First-principles data

[DFT-r2SCAN] SrVO3Cl (Pnma): field gradient Vzz (Sr) = -3.37 ×10²¹ V/m², field gradient's asymmetry (Sr) = 0.27, quadrupole coupling size (Sr) = 24.8 MHz, highest NQR line (Sr) = 4.12 MHz, field gradient Vzz (V) = 1.85 ×10²¹ V/m², field gradient's asymmetry (V) = 0.74